Calculated properties

WC [P-6m2], WC-type structure, in biaxial tension in (11-20), equal strains in the plane, free along its normal by r2SCAN (remark: not checked against measurements; approximate; only a few wavevectors were tested) → σ_true at first loss of stability (elastic instability) 62.8 GPa, in-plane equibiaxial strain ΔL/L_0 at which the lattice first becomes unstable 10.2 %